Simulation summary

SrMgZn2F8 (space group Cmmm, #65), (010) facet, 10.6 Å thin film | WC | computed direct band gap 4.595 eV
Li10N3Br (space group P-6m2, #187), neutral lithium vacancy (V_Li) (12-fold site), 28-atom host supercell, chemical potentials taken from the elemental phases | BLYP | energy of formation 2.70 eV
ZrPtSSe3, tin substitutional on zirconium (Sn_Zr) in a sheet, 1 of 6 replaced | r2SCAN meta-GGA (remark: doubtful) | electron affinity (EA) 4.85 eV
Sc2Pd2Ga (space group Immm, #71), (100) facet, 6.4 Å thin film | r2SCAN meta-GGA | surface energy γ 1.57 J/m2
SrAu2AgZn2 (space group P-3m1, #164) | HSE06 hybrid DFT (remark: doubtful: it includes the strain energy of another functional's geometry) | formation energy -0.40 eV/atom
TaNiGa (space group F-43m, #216), neutral tantalum-on-gallium antisite defect (Ta_Ga), calculated in a cell of 24 atoms | BEEF-vdW | net spin magnetic moment per cell 1.969 μB | maximum atom-resolved spin moment 0.570 μB
Pt5Pd2Zn (space group C2/m, #12) | r2SCAN meta-GGA | DOS near EF (about ±0.4 eV) 0.943 states/eV per atom
Zr2TiSn2Se10 (space group P3m1, #156), neutral titanium-on-zirconium antisite defect (Ti_Zr) (site 2 of 2), calculated in a cell of 45 atoms | r2SCANh | computed largest energy gap near the Fermi level 0.866 eV | computed electronic gap between occupied and empty levels 0.866 eV
CaZnGe (space group P63/mmc, #194), nickel substitutional on zinc (Ni_Zn), 1 of 8 replaced | DFT (PBEsol) | DOS near EF (about ±0.4 eV) 0.367 states/eV per atom
Ti3Ta2C4 (space group C2/m, #12), (001) facet, 6.5 Å thin film | HSE06 hybrid DFT | computed electronic band gap 0.00 eV
LiLa2O3H (space group Immm, #71) | BLYP+D3 (remark: doubtful: it includes the strain energy of another functional's geometry) | formation energy -2.90 eV/atom
CoCu3Al4 (space group P4/mmm, #123), (110) facet, 6.2 Å thin film | HSE06 hybrid DFT | net magnetization 0.17 Bohr magnetons per atom
RbGeO6I (space group P312), (11-20) surface, 5.1 Å film | DFT (PBEsol) | IP 5.95 eV
MgB2C2 (space group Pnnm, #58), neutral carbon-on-boron antisite defect (C_B), 60-atom host supercell, chemical potentials taken from the elemental phases | SevenNet-0 (machine-learned potential) | energy of formation 1.09 eV
Hf8C4N (space group R-3m), Zr substituting for Hf (3-fold site), 1 in 16 | SCAN+rVV10 (remark: doubtful: it includes the strain energy of another functional's geometry) | substitution energy 0.03 eV
Ni2Ga2Al, film with its surfaces parallel to the (11-20) planes, slab thickness of about 8 Å, surface indexed in the ordered cell | r2SCAN meta-GGA | workfunction 4.79 eV